{"compound": "SnZnGe₂O₆", "space_group": "C2/c", "system": "300 K", "method": "DFT-r2SCAN", "median free path of the heat carriers [nm]": 1.7, "v_median of heat-carrying phonons [km s⁻¹]": 1.8, "median τ_ph (heat carriers) [ps]": 1.0}